Simulation summary

| Compound | Space group | Case | Functional | Remark | Surface energy σ [J/m^2] |
|---|---|---|---|---|---|
| Rb2TcCl2Br4 | I4/mmm | (101) surface, 5.8 Å film | LDA | - | 0.20 |
| tetragonal Hf4MoGe3 | I4/mcm | (1 0 1) facet, 9.3 Å film | r²SCAN+SOC | doubtful: it includes the strain energy of another functional's geometry | 1.90 |
| orthorhombic Sc2HfPd3Ge3 | Amm2 | (0 1 0) facet, 11.6 Å film | rev-vdW-DF2 | doubtful: it includes the strain energy of another functional's geometry | 1.82 |
| Heusler YCu2In | Fm-3m | (1 1 0) facet, 6.9 Å film | GGA-PBEsol | - | 1.38 |